First-principles data

1. tetragonal Fe3P (space group I-4): rVV10 net magnetization 1.37 Bohr magnetons per atom; vs measured: saturation moment per atom 1.38 μB
2. orthorhombic Mn3B4 (space group Immm): revTPSS net magnetization 0.31 Bohr magnetons per atom
3. cubic perovskite KMnF3: vdW-DF3-opt2 (remark: in its own antiferromagnetic order) net magnetization 0.00 Bohr magnetons per atom
4. cubic MgCr2O4 (space group Fd-3m): LAK (remark: in its own antiferromagnetic order) net magnetization 0.00 Bohr magnetons per atom
5. hexagonal GdRu2 (space group P63/mmc): rVV10 net magnetization 2.25 Bohr magnetons per atom; vs measured: saturation moment per atom 2.1 μB (MgZn2 type, 0 K)
6. C15 NbCr2: AM05 net magnetization 0.00 Bohr magnetons per atom
7. rhombohedral CoCO3 (space group R-3c): BEEF-vdW (remark: in its own antiferromagnetic order) net magnetization 0.00 Bohr magnetons per atom
8. tetragonal BaNd2CuO5 (space group P4/mbm): DFT-PBEsol (remark: in its own antiferromagnetic order; 4f moments left out) net magnetization 0.00 Bohr magnetons per atom